- Al₂Si₅C₅N₂ in R3m: HSE06 with spin-orbit coupling where it matters, at 300 K electron density-of-states effective mass (HSE06) 0.87 mₑ
- ScAlO₃ in C2/m: HSE06 with spin-orbit coupling where it matters, at 300 K electron density-of-states effective mass (HSE06) 1.82 mₑ
- PbZnF₆ in R-3: HSE06 hybrid DFT electron density-of-states effective mass (HSE06) 0.65 mₑ, HSE06 Fermi surface complexity factor for electrons 1, smallest principal electron effective mass (HSE06) 0.60 mₑ, HSE06 electron effective mass along the heaviest direction 0.70 mₑ, assured HSE06 conduction-band complexity factor 1, assured electron DOS mass mde calculated with the HSE06 hybrid functional 0.65 mₑ
- GaBF₄ in I-42m: HSE06 with spin-orbit coupling where it matters, at 300 K electron density-of-states effective mass (HSE06) 2.24 mₑ
- GaAlGe₂Si₄Te₂ in R3m: HSE06 with spin-orbit coupling where it matters, at 300 K electron density-of-states effective mass (HSE06) 2.37 mₑ
- GeSeS in Pmmn: HSE06 with spin-orbit coupling where it matters, at 300 K electron density-of-states effective mass (HSE06) 0.21 mₑ
- Na₂Cd₃Si₃O₁₀ in C2/c: HSE06 hybrid DFT electron density-of-states effective mass (HSE06) 0.42 mₑ, HSE06 Fermi surface complexity factor for electrons 1, smallest principal electron effective mass (HSE06) 0.41 mₑ, HSE06 electron effective mass along the heaviest direction 0.46 mₑ, min[E_CB2(k) − E_CB1(k)] for k near the CBM (HSE06) 1.48 eV, assured HSE06 conduction-band complexity factor 1
- HfOS in I4/m, carriers: electrons: HSE06 with spin-orbit coupling where it matters, at 300 K electron density-of-states effective mass (HSE06) 1.73 mₑ
- Ba₃Si₄P₆ in P2₁/m: HSE06 with spin-orbit coupling where it matters, at 300 K electron density-of-states effective mass (HSE06) 0.67 mₑ
- SrCa₂Co₃N₃ in Cmmm, carriers: electrons: HSE06 with spin-orbit coupling where it matters, at 300 K (remark: without spin-orbit coupling) electron density-of-states effective mass (HSE06) 0.59 mₑ
- BeTe in P6₃mc: HSE06 with spin-orbit coupling where it matters, at 300 K electron density-of-states effective mass (HSE06) 2.42 mₑ
- Li₂HgTe₂ in Fdd2, carriers: both: HSE06 with spin-orbit coupling where it matters, at 300 K electron density-of-states effective mass (HSE06) 0.24 mₑ, density of states effective mass of holes calculated with the HSE06 hybrid functional 1.27 mₑ
- CaGa2O4 in Pna21: HSE06 hybrid DFT electron density-of-states effective mass (HSE06) 0.38 mₑ, HSE06 Fermi surface complexity factor for electrons 1, smallest principal electron effective mass (HSE06) 0.37 mₑ, HSE06 electron effective mass along the heaviest direction 0.41 mₑ, min[E_CB2(k) − E_CB1(k)] for k near the CBM (HSE06) 1.76 eV, assured HSE06 conduction-band complexity factor 1
- GaAl₃As₄ in P6₃mc: HSE06 with spin-orbit coupling where it matters, at 300 K electron density-of-states effective mass (HSE06) 0.50 mₑ
- Ge2SeS in P21/m, carriers: electrons: HSE06 with spin-orbit coupling where it matters, at 300 K electron density-of-states effective mass (HSE06) 0.24 mₑ
- ZnAl₄P₄S in P3m1: HSE06 with spin-orbit coupling where it matters, at 300 K electron density-of-states effective mass (HSE06) 1.58 mₑ
- PbICl in Pnma, carriers: electrons: HSE06 with spin-orbit coupling where it matters, at 300 K electron density-of-states effective mass (HSE06) 3.23 mₑ
- Mg₂TiS₄ in Imma: HSE06 with spin-orbit coupling where it matters, at 300 K electron density-of-states effective mass (HSE06) 0.86 mₑ
- GaAlSi₂As₂ in P6₃mc: HSE06 with spin-orbit coupling where it matters, at 300 K electron density-of-states effective mass (HSE06) 2.15 mₑ
- NaLi2YP2 in P-3m1: HSE06 with spin-orbit coupling where it matters, at 300 K electron density-of-states effective mass (HSE06) 1.26 mₑ
- AlSi8As in R3m: HSE06 with spin-orbit coupling where it matters, at 300 K electron density-of-states effective mass (HSE06) 2.05 mₑ
- Sb₂OS₂ in Pnma, carriers: electrons: HSE06 with spin-orbit coupling where it matters, at 300 K electron density-of-states effective mass (HSE06) 0.68 mₑ
- Hf₂TiS₆ in C2/m, carriers: electrons: HSE06 with spin-orbit coupling where it matters, at 300 K electron density-of-states effective mass (HSE06) 1.63 mₑ
- chalcopyrite CdSiAs₂ in I-42d: HSE06 with spin-orbit coupling where it matters, at 300 K electron density-of-states effective mass (HSE06) 0.09 mₑ
- Sr₆HoSc(BO₃)₆ in R-3: HSE06 hybrid DFT (remark: without spin-orbit coupling) electron density-of-states effective mass (HSE06) 0.90 mₑ, HSE06 Fermi surface complexity factor for electrons 0.8, smallest principal electron effective mass (HSE06) 0.96 mₑ, HSE06 electron effective mass along the heaviest direction 1.16 mₑ, min[E_CB2(k) − E_CB1(k)] for k near the CBM (HSE06) 0.03 eV, assured HSE06 conduction-band complexity factor 0.8
- PtSnTe₂Cl₂ in R-3m: HSE06 hybrid DFT electron density-of-states effective mass (HSE06) 2.12 mₑ, HSE06 Fermi surface complexity factor for electrons 9.6, smallest principal electron effective mass (HSE06) 0.37 mₑ, HSE06 electron effective mass along the heaviest direction 1.08 mₑ, min[E_CB2(k) − E_CB1(k)] for k near the CBM (HSE06) 0.60 eV, assured HSE06 conduction-band complexity factor 6.4
- WMo₂O₆ in P-31m, carriers: both: HSE06 with spin-orbit coupling where it matters, at 300 K (remark: without spin-orbit coupling) electron density-of-states effective mass (HSE06) 4.47 mₑ, density of states effective mass of holes calculated with the HSE06 hybrid functional 2.47 mₑ
- PbSe₃ in P-42₁m: HSE06 with spin-orbit coupling where it matters, at 300 K electron density-of-states effective mass (HSE06) 0.17 mₑ
- anatase TiO₂ in I4₁/amd: HSE06 with spin-orbit coupling where it matters, at 300 K electron density-of-states effective mass (HSE06) 0.88 mₑ
- MoSe₂ in P6₃mc, carriers: electrons: HSE06 with spin-orbit coupling where it matters, at 300 K electron density-of-states effective mass (HSE06) 1.93 mₑ
- InGa₃O₄(OH)₄ in Pm: HSE06 hybrid DFT electron density-of-states effective mass (HSE06) 0.31 mₑ, HSE06 Fermi surface complexity factor for electrons 1, smallest principal electron effective mass (HSE06) 0.30 mₑ, HSE06 electron effective mass along the heaviest direction 0.35 mₑ, min[E_CB2(k) − E_CB1(k)] for k near the CBM (HSE06) 2.28 eV, assured HSE06 conduction-band complexity factor 1
- GaAlGeSiAs₂ in P6₃mc: HSE06 with spin-orbit coupling where it matters, at 300 K electron density-of-states effective mass (HSE06) 2.18 mₑ